Compound; Case; Functional; Remark; Result
bare (001)-oriented monoclinic HfO₂ surface; ordered monolayer of the phosphonic acid C6H2F5O3P (R-PO(OH)2 → RPO3H* + H*, R = pentafluorophenyl, H* on a surface anion); rev-vdW-DF2; "this kind of calculation missed its lab check; at one density or more, protons moved, so the layer isn't quite the equation's product; at one density or more, includes a rearrangement of the surface; at one density or more, the reference surface relaxed to a lower form"; packing density with the lowest energy per molecule among 1.9, 2.53 and 3.79 1.90 molecules/nm²
bare Ag(111); ordered monolayer of the phosphonic acid C11H25O4P (R-PO(OH)2 → RPO3H* + ½ H2, R = 11-hydroxyundecyl); optB88-vdW on rev-vdW-DF2 geometries; this kind of calculation missed its lab check; packing density with the lowest energy per molecule among 3.47, 3.97 and 4.63 3.97 molecules/nm²
adsorbate-free rutile-type SnO₂(110); ordered monolayer of the carboxylic acid C9H18O2 (R-COOH → RCOO* + H*, R = octyl, H* on a surface anion); BEEF-vdW on rev-vdW-DF2 geometries; "this kind of calculation missed its lab check; sensitive to the slab's thickness; at one density or more, not every molecule is bonded to the surface; at one density or more, protons moved, so the layer isn't quite the equation's product"; packing density with the lowest energy per molecule among 2.33, 3.11 and 4.66 2.33 molecules/nm²
bare RuAl(110); ordered monolayer of the alcohol C12H26O (R-OH → RO* + ½ H2, R = dodecyl); r2SCAN+rVV10 on rev-vdW-DF2 geometries; "this kind of calculation missed its lab check; r2SCAN+rVV10's magnetism here may be an artefact"; packing density with the lowest energy per molecule among 3.19, 3.99 and 5.32 3.99 molecules/nm²
adsorbate-free rutile-type GeO₂(110); ordered monolayer of the amine C12H27N (R-NH2 → RNH2*, R = dodecyl); r2SCAN+rVV10 on rev-vdW-DF2 geometries; "this kind of calculation missed its lab check; sensitive to the slab's thickness; at one density or more, not every molecule is bonded to the surface"; packing density with the lowest energy per molecule among 2.8, 3.74 and 4.2 2.80 molecules/nm²
uncoated AlN(10-10) substrate; ordered monolayer of the phosphonic acid C12H24F3O3P (R-PO(OH)2 → RPO3H* + H*, R = 12,12,12-trifluorododecyl, H* on a surface anion); r2SCAN+rVV10 on rev-vdW-DF2 geometries; "this kind of calculation missed its lab check; at one density or more, protons moved, so the layer isn't quite the equation's product; at one density or more, the molecules pull a cation off the surface, and may etch it"; packing density with the lowest energy per molecule among 2.59, 3.24 and 4.32 3.24 molecules/nm²
bare rutile TiO2(110); ordered monolayer of the sulfonic acid C8H18O3S (R-SO3H → RSO3* + H*, R = octyl, H* on a surface anion); optB88-vdW on rev-vdW-DF2 geometries; "this kind of calculation missed its lab check; sensitive to the slab's thickness; at one density or more, not every molecule is bonded to the surface; at one density or more, protons moved, so the layer isn't quite the equation's product"; packing density with the lowest energy per molecule among 2.61, 3.49 and 5.23 2.61 molecules/nm²
uncoated TiN(100) substrate; ordered monolayer of the alcohol C12H26O (R-OH → RO* + ½ H2, R = dodecyl); r2SCAN+rVV10 on rev-vdW-DF2 geometries; this kind of calculation missed its lab check; packing density with the lowest energy per molecule among 3.2, 3.74 and 4.48 3.20 molecules/nm²
bare tetragonal SrTiO3(001), TiO2-ended; ordered monolayer of the thiol C6H6S (R-SH → RS* + H*, R = phenyl, H* on a surface anion); optB88-vdW on rev-vdW-DF2 geometries; "this kind of calculation missed its lab check; at one density or more, not every molecule is bonded to the surface; at one density or more, protons moved, so the layer isn't quite the equation's product"; packing density with the lowest energy per molecule among 2.2, 3.3 and 4.95 2.20 molecules/nm²
uncoated RuO₂(110) substrate; ordered monolayer of the carboxylic acid C9H18O2 (R-COOH → RCOO* + H*, R = octyl, H* on a surface anion); optB88-vdW on rev-vdW-DF2 geometries; "this kind of calculation missed its lab check; r2SCAN+rVV10's magnetism here may be an artefact; at one density or more, not every molecule is bonded to the surface; at one density or more, protons moved, so the layer isn't quite the equation's product; at one density or more, without spin, though the layer may be magnetic"; packing density with the lowest energy per molecule among 2.55, 3.4 and 5.1 2.55 molecules/nm²
alpha-phase Al₂O₃ with a clean exposed (1-102) plane; ordered monolayer of the thiol C10H5F17S (R-SH → RS* + H*, R = 1H,1H,2H,2H-perfluorodecyl, H* on a surface anion); optB88-vdW on rev-vdW-DF2 geometries; this kind of calculation missed its lab check; packing density with the lowest energy per molecule among 2.05, 2.74 and 3.08 2.05 molecules/nm²
bare (110)-oriented tungsten surface; ordered monolayer of the thiol C6HF5S (R-SH → RS* + ½ H2, R = pentafluorophenyl); r2SCAN+rVV10 on rev-vdW-DF2 geometries; "this kind of calculation missed its lab check; at one density or more, a packing with broken molecules is lower, so the layer may not last"; packing density with the lowest energy per molecule among 2.83, 3.54 and 4.04 2.83 molecules/nm²